First-principles data

1. HfRuSi [Pnma], (010) surface, 6.1 Å film: vdW-DF-cx calculated band gap 0.00 eV
2. SnGe3 [Imm2], (010) surface, 13.7 Å film, hydrogen-capped: HSE06 (remark: doubtful) calculated band gap 0.21 eV